Calculated properties

r2SCAN meta-GGA gives magnesium palladium oxide (MgPdO2) (#166) a near-Fermi-level density of states (DOS, window half-width ≈ 0.2 eV) of 1.286 states/eV per atom and a Fermi-surface average of vF of 1.559 10⁵ m/s.

PET-OMat-S (machine-learned potential) gives rhodium monoboride (#194) an E_form of -0.37 eV/atom.

DFT (PBEsol) gives a (100) film of CaPd2As2 (about 9 Å thick (on the ordered crystal's own axes), with P for the outermost As) a WF of 4.08 eV.

optB88-vdW predicts that hafnium niobium carbide (Hf3Nb2C5) (#166) has a near-Fermi-level density of states (DOS, window half-width ≈ 0.4 eV) of 0.279 states/eV per atom.